Task: estimate the r2SCAN on HSE06 geometries result for B on Si's site next to interstitial Mn in diamond cubic Si (Fd-3m) (charge 0, spin 2, about Cs symmetry, nucleus: Si with 4 Si at 2.35 to 2.46 Å and 1 Mn at 2.46 Å, 2.46 Å from the atom with the most spin, mean of 2 alike).
Answer: site spin magnetisation (Voronoi-cell integration) 0.081 electrons